Simulation summary

AgBe2InTe4 (I-42m, No. 121) by HSE06 -> calculated band gap 1.7 eV
AuInZr (F-43m, No. 216) by G0W0 with spin-orbit coupling -> calculated band gap 0.5 eV
Ba2BiIrO6 (C2/m, No. 12) by HSE06 -> calculated band gap 1.2 eV
La2SnO2S2 (R-3m) by r2SCAN -> calculated band gap 2.2 eV
ordered Cd0.5Zn0.5S (I-42d, No. 122) by G0W0 with spin-orbit coupling -> calculated band gap 2.9 eV
K2LiO4V (Pbca, No. 61) by r2SCAN -> calculated band gap 4.4 eV
Cu2I2Sb (R3m, No. 160) by HSE06+D3 -> calculated band gap 1.6 eV
pyrite-type Se2Zn (Pa-3, No. 205) by r²SCAN+rVV10 -> calculated band gap 1.1 eV
B11Be3Na9O24 (R3, No. 146) by DD-RSH-CAM -> calculated band gap 8.0 eV
Bi2K2Li2Sr (R-3m, No. 166) by HSE06+D3 -> calculated band gap 1.0 eV
AlAsBeTe (Pmm2, No. 25) by DD-r²SCANH with spin-orbit coupling -> calculated band gap 1.9 eV
Li2BaNb4O8 (P21/m) by HSE06 -> calculated band gap 1.6 eV